Crystal; Symmetry; System; Functional; Theoretical VBM–CBM gap [eV]; measured
thallium vanadium fluoride (TlVF8); #38; -; evGW0@r2SCAN; 4.6; -
SiGe; P-6m2; -1.5% biaxial strain in the (10-10) plane; evGW0@r2SCAN; 0.8; Si0.5Ge0.5 (alloy, amorphous): optical gap 1.45 eV (film, hydrogenated a-Si,Ge:H, about 50 at.% Ge, glow discharge, Tauc plot)
BaSrSnO4; Cmcm; -; evGW0@PBEsol; 4.8; -
LuNi3Si2; P6/mmm; -; r2SCAN+rVV10; 0.0; -
Au-In-Sn compound Au5In2Sn2; #164; -; DFT-HSE06; 0.0; -
Ti2CN; C2/m; +3% uniaxial strain along [100]; OFR2; 0.0; -
tantalum iridium phosphide (Ta4Ir5P5); #82; under 4 GPa; DFT-HSE06; 1.7; -
FePb2C6As6; #162; -; DFT-r2SCAN; 0.0; -